{"formula": "Ta(NMe2)5 adsorbed on Si(111), with one H on each top Si atom", "case": "coverage 0.87 per nm², intact", "xc": "r²SCAN+rVV10", "shortest non-bonded adsorbate H to surface H distance [Å]": 2.31, "largest adsorption-induced change in Ta-N bond length [Å]": 0.015}